Q: What does HSE06 ΔSCF on r2SCAN+rVV10 geometries give for an N atom (in C8H25MoN4; bonded to 2 C and Mo; one of 2 alike) of reacted Mo(NMe2)4 (turned into C8H25MoN4 (with H from the slab, on O)) on non-crystalline Al₂O₃ carrying 7.2 OH per nm² of surface (0.90 nm⁻² coverage) (remark: its lab check passed, but had no case like this; one small patch, and a learned potential made the glass; the surface is metastable, as it has a lower form; other products may be lower)?
A: The N 1s XPS peak position on a binding-energy scale zeroed at the adsorbate-free surface's vacuum level and calibrated with one measured line is 403.98 eV.